Calculated properties

amorphous In-Ga-Zn-O (In:Ga:Zn = 4:1:1), Zn atom (bonded to 4 O at 1.89 to 2.06 Å), defect-free, quenched sample 1; LAK on r2SCAN geometries (remark: such values missed their lab check; a learned potential made the glass; the sign means little, as η is near 1); C_Q(⁶⁷Zn): 20.7 MHz
acetone adsorbed on Si(100)-(2×1), with one H on each dimer atom, coverage 0.85 per nm², intact; r2SCAN+rVV10 (remark: at best metastable, as a reacted form is lower in r2SCAN+rVV10); Bader charge on the adsorbate (net, positive for electron loss): -0.02 e; adsorption-induced vacuum level shift: -0.79 eV
a-InGaZnO4 (cooling rate 3 K/ps), Zn atom (bonded to 4 O; 2.19 Å from the defect) at interstitial H (charge -1; as a hydroxyl; nearest metals Zn at 2.2 Å, In at 2.6 Å, Ga at 2.6 Å, In at 2.7 Å and In at 2.8 Å); HSE06 on r2SCAN geometries (remark: such values missed their lab check; a learned potential made the glass; metals trap two of the electrons, and in HSE06 such forms are almost never as stable as charge +1; includes a lasting rearrangement of the glass); C_Q(⁶⁷Zn): 20.2 MHz
surface reaction CH2CHCHO(ads) + O(ads) → CH2CHCO(ads) + OH(ads) on Ru(0001); RPBE//rev-vdW-DF2; E_a relative to separately adsorbed reactants: 1.51 eV
gaseous AlH3(NEtMe2)⁺, doublet, cation of: (ethyldimethylamine)trihydridoaluminium (DMEAA); ωB97X-D3(BJ); ZPVE: 4.664 eV
amorphous In-Ga-Zn oxide (In:Ga:Zn = 2:1:1), O atom (bonded to 1 In, 1 Ga and 1 Zn at 1.85 to 2.03 Å), defect-free, quenched sample 1; r2SCAN meta-GGA (remark: such values missed their lab check; a learned potential made the glass); C_Q(¹⁷O): 5.41 MHz; electric field gradient asymmetry parameter: 0.09
alpha-quartz silicon dioxide (P3221, No. 154), substitutional aluminum impurity at the silicon site, in its lowest form at each charge; DD-r2SCAN (remark: not checked against measurements); lowest principal value of the force dipole tensor at defect charge q = -1, Fermi level at the top of the valence band (positive when it dilates the crystal): 0.9 eV; P_2 (principal elastic dipole components ordered P_1 ≤ P_2 ≤ P_3, positive = expansive), q = -1, E_F = E_VBM: 1.5 eV; largest elastic dipole eigenvalue at charge -1, Fermi energy at the valence-band maximum (positive if the lattice expands): 4.2 eV
third transition state in the aqueous cleavage of the Al-O bond of [Al(OH)3-OSi(OH)3]⁻ (a cluster model of a silicate of Al) by HF with H3O⁺, 3 further explicit waters, etchant at 1 mol/L, its parts already together, a path on which the metal first binds the new group; at this point: Al-O breaks; ωB97M-V/SMD//B3LYP-D4; WBI of the Al–O bond to the leaving group: 0.16; central Al atomic charge (IAO): 1.56 e; IAO charge on the leaving O: -0.87 e
Ni4P2Y (P42/mnm, No. 136), r2SCAN structure; LAK + Boltzmann transport with a constant mean free path (remark: the same calculation in r2SCAN missed its lab check); n_H(295 K) from the magnitude of the mean Hall coefficient: 2.29 ×10²² cm⁻³; μ_H/λ at 295 K (mean free path λ in nm): 1.66 cm²/(V s)
near-interface Si dangling bond with three C back-bonds at SiO2 on both polar faces of 4H-SiC, in model 2, 0.8 Å into the 4H-SiC from interface 1, the Si face, (0001), of 4H-SiC against SiO2; HSE06 hybrid DFT (remark: one site in one model); total spin moment in charge state -1: 0.00 μ_B; nearest-neighbour distance of the Si atom (Si–C), q = -1: 1.977 Å; Q(Si) from IAO analysis, charge state -1: 0.30 e
bixbyite indium sesquioxide, In vacancy, C2-symmetric In site, charge -3, no free-carrier scattering; PBEsol (partly with r2SCAN force constants) + T-matrix and Boltzmann transport (remark: the same calculation in r2SCAN missed its lab check on dopants that give free carriers; the defect's scattering is probably a little low; the change in the bonds probably reaches beyond the atoms calculated; rough, as it's largely extrapolated to long waves; a lower structure may have been missed; this charge state may not be the stable one); lattice part of the thermal conductivity at 300 K with 1 × 10²¹ defects per cm³: 4.81 W/m·K
BH2OC(CF3)(CHC(CF3)(O))* → BHOC(CF3)(CHC(CF3)(O))* + H* on Ir(111); r2SCAN+rVV10//rev-vdW-DF2 (remark: not checked against measurements; a bond is so stretched that an adsorbate may be little more than its pieces); energy change of the surface reaction, each species adsorbed on its own: -0.45 eV